Simulation summary

Calculations on ZrSrNaSbO₆ (F4̄3m) with r²SCAN yield a bulk elastic modulus of 174 GPa. Calculations on Rh₃Cr (Pm3̄m) with r²SCAN yield a bulk elastic modulus of 241 GPa. With r2SCAN+rVV10, we obtain for InGd₃O₆ (R3̄) a bulk elastic modulus of 151 GPa. With r²SCAN, we obtain for SnNiSr (Pnma) a bulk elastic modulus of 60 GPa. Calculations on Au₂SbS₂ (C2/m) with r²SCAN yield a bulk elastic modulus of 24 GPa. With r²SCAN, we obtain for Ru₂Mg₃ (P4₁32) a bulk elastic modulus of 116 GPa. With r2SCAN+rVV10, we obtain for BeZnTe₂ (P4̄m2) a bulk elastic modulus of 57 GPa. Calculations on CrHfB₄ (Cmmm) with r²SCAN yield a bulk elastic modulus of 257 GPa. With r²SCAN, we obtain for Sc3Hf5N8 (R-3m) a bulk elastic modulus of 254 GPa. With r2SCAN+U, we obtain for MoSc₂O₆ (P321) a bulk elastic modulus of 168 GPa. Calculations on ordoñezite (zinc antimonate) with r²SCAN yield a bulk elastic modulus of 197 GPa. With r²SCAN, we obtain for ZnPtBa₂ (R3m) a bulk elastic modulus of 19 GPa. With r²SCAN, we obtain for Hg₂Pd₅Y (I4/mmm) a bulk elastic modulus of 131 GPa. With r²SCAN, we obtain for Ga₄GeSb₂Te (I4̄) a bulk elastic modulus of 53 GPa. With r2SCAN+rVV10, we obtain for Sn₄Bi₂Se₇ (C2/m) a bulk elastic modulus of 38 GPa. With r2SCAN+rVV10, we obtain for Sr4SeS3 (C2/m) a bulk elastic modulus of 52 GPa.